DFT results

Calculations on the (010) surface of Mn2Co3Si (Cmmm) (17.9 Å film) with HISS yield a computed band gap of 0.00 eV.